Simulation summary

## Sr2CsF5 (I4/mmm)
HISS results
theoretical energy gap: 8.9 eV